Simulation summary

r2SCAN meta-GGA run on lithium magnesium telluride (Li2Mg2Te3) [#63] finished: V/N = 31.1 Å^3/atom
DFT (PBEsol) run on lutetium hafnium tantalum nitride (LuHf2Ta4N8) [#10] finished: bulk modulus B0 = 248 GPa
r2SCAN meta-GGA run on K2NiF4-type Ca2SiO4 [I4/mmm], (001) surface finished: surface energy = 0.90 J m-2
r2SCAN+rVV10 run on La3AlC3 [Pmma] finished: bulk modulus B0 = 66 GPa
r2SCAN+U run on LaK2Sb3O10 [#195] finished: shear modulus = 57 GPa, modulus of elasticity = 145 GPa
r2SCAN meta-GGA run on Al2Ti4ON [#164], (0001) face finished: work function φ = 4.64 eV
r2SCAN meta-GGA run on MAX-phase Hf2GeC, (0001) face finished: surface energy = 2.48 J m-2
HSE06 hybrid DFT run on sodium niobium telluride (NaNbTe2) [#187] finished: calculated smallest direct gap = 1.18 eV, calculated Eg^SOC = 0.55 eV